Calculated properties

Compound, System, Functional, Remark, top-interface CBO shift from the stoichiometric-interface value [eV]
a shorted capacitor of polar (Pca21) ZrO2 (001) between Ti-ended TiN(111) electrodes, "8 cation planes thick, rock-salt TiN strained to fit the film, abrupt single-domain model, polarization counted from cubic fluorite, with 1/2 O added and 1/2 H added for each outermost cation at its top interface, polarized away from the top interface", PBEsol on r2SCAN+rVV10 geometries, "not checked against measurements; a band edge is near the Fermi level in r2SCAN+rVV10, so carriers may spill into the film; electrons in the film probably pin an interface's barrier; a band edge is near the Fermi level in r2SCAN+rVV10, so carriers may spill into the film in the reference capacitor; electrons in the film probably pin an interface's barrier in the reference capacitor", 0.00
polar Pca2_1 Hf0.5Zr0.5O2(001) slab between the (110) faces of two molybdenum electrodes shorted together, "8 cation planes thick, ordered alloy, bcc Mo strained to fit the film, abrupt single-domain model, polarization counted from cubic fluorite, with Hf in place of all the outermost cations at its top interface, polarized toward the top interface", PBEsol on r2SCAN+rVV10 geometries, not checked against measurements, 0.03
a shorted capacitor of polar (Pca21) Hf0.5Zr0.5O2 (001) between Ti-ended TiN(111) electrodes, "8 cation planes thick, ordered alloy, rock-salt TiN strained to fit the film, abrupt single-domain model, polarization counted from cubic fluorite, with 1/2 O added and 1/2 H added for each outermost cation at its top interface, polarized toward the top interface", TASK on r2SCAN+rVV10 geometries, not checked against measurements; the reference film became distorted at an interface, 0.66
polar Pca2_1 HfO2(111) slab between the (0001) faces of two ruthenium electrodes shorted together, "6 cation planes thick, hcp Ru strained to fit the film, abrupt single-domain model, polarization counted from cubic fluorite, with 1/2 F added for each outermost cation at its top interface, polarized toward the top interface", r2SCAN+rVV10, not checked against measurements, -0.06